- orthorhombic Cr2Co3Ir3 (Fmmm), +2.25% strain along the [100] axis, no transverse cell relaxation: GGA-PBEsol (remark: doubtful) mean distance to the nearest neighbour 2.584 Å, shortest distance from Cr to its first shell of neighbours 2.584 Å, longest distance from Cr to its first shell of neighbours 2.591 Å